Computed values

Ni3Rh7 (P-1, No. 2) by r2SCAN meta-GGA -> 3d-projected electron count per Ni site in the occupied bands 8.7, centre of gravity of the occupied Ni 3d states with respect to the Fermi energy -2.15 eV, 4d-projected electron count per Rh site in the occupied bands 8.2, centre of gravity of the occupied Rh 4d states with respect to the Fermi energy -3.09 eV
metaarsenic acid (P2_1/c, No. 14) by r2SCAN+rVV10 -> magnitude of the As quadrupole coupling constant 59.5 MHz, highest nuclear quadrupole resonance frequency of arsenic 31.0 MHz